Computed values

Formula	Case	Theory	Remark	Surface formation energy (mean of both faces, relative to the crystal and free H2O at 0 K) [J/m^2]	Formation energy relative to monoclinic P21/c bulk and gas-phase H₂O at 0 K [meV per cation]	Parent-crystal ΔE vs. bulk monoclinic (P21/c) [meV per cation]	Total-energy change per pair of compensating surface charges, relative to the bare film, with H₂O consumed (negative if favored) [eV]
Pca2_1 Hf₀.₅Zr₀.₅O₂ (111) slab in vacuum (6 cation layers)	polar axis c, Hf and Zr in alternate planes, 1×2 cell, with 2 × (OH⁻ added on the positive face and H⁺ added on the negative face) per 91 Å² cell	LDA on r²SCAN+rVV10 geometries	not checked against measurements	1.14	311.6	43.3	-2.740